Calculated properties

When an O atom (bonded to 3 Ga at 1.88 to 1.91 Å) in a-InGaZnO$_{4}$ obtained at a quenching rate of 270 K ps⁻¹ (quenched, defect-free, sample ID 2) is calculated with HSE06 on r²SCAN geometries (remark: such values missed their lab check; a learned potential made the glass), the quadrupole coupling C_Q of ¹⁷O is 5.47 MHz.